First-principles data

Formula & Symmetry & Functional & Theoretical band gap [eV] \\
\hline
monoclinic KAuS & C2/m, no. 12 & HSE06 & 2.59 \\
monoclinic AgCuZn2Au2Si2Te8 & P2, no. 3 & HSE06 & 1.06 \\